Computed values

## IrAsTe [Pca21], -0.75% uniaxial strain along [010]
hybrid DFT (HSE06) results
maximum distance from Te to its first-shell neighbors: 2.639 Å
avg. transverse strain ε_T: 0.128 %